We ran PET-OMat-S (machine-learned potential) on tetragonal GdCoIn5 (P4/mmm) (remark: without LO-TO splitting) and found that its maximum zone-center phonon frequency (no LO-TO splitting) is 183 cm-1.

We ran DFT-PBEsol on trigonal Ir7Pd2 (P-31m) (remark: without LO-TO splitting) and found that its maximum zone-center phonon frequency (no LO-TO splitting) is 217 cm-1.

When hexagonal CaMg6Lu (P-6m2) is calculated with MACE-MPA-0 (machine-learned potential) (remark: without LO-TO splitting), the maximum zone-center phonon frequency (no LO-TO splitting) is 221 cm-1.

We ran PET-OMat-S (machine-learned potential) on trigonal Co3Al2Si (P-3m1) (remark: without LO-TO splitting) and found that its maximum zone-center phonon frequency (no LO-TO splitting) is 369 cm-1.

We ran MACE-MPA-0 (machine-learned potential) on Sr2Al3GaSe8 (Pm) (remark: without LO-TO splitting) and found that its maximum zone-center phonon frequency (no LO-TO splitting) is 401 cm-1.

When tetragonal Y2Cu4Bi5 (I4/mmm) is calculated with DFT-PBEsol (remark: without LO-TO splitting), the maximum zone-center phonon frequency (no LO-TO splitting) is 169 cm-1.

We ran PET-MAD-S 1.6 (machine-learned potential) on tetragonal TaTi2Mo3 (I4/mmm) (remark: without LO-TO splitting) and found that its maximum zone-center phonon frequency (no LO-TO splitting) is 270 cm-1.

We ran MACE-MPA-0 (machine-learned potential) on InAl2C (R-3m) (remark: without LO-TO splitting) and found that its maximum zone-center phonon frequency (no LO-TO splitting) is 450 cm-1.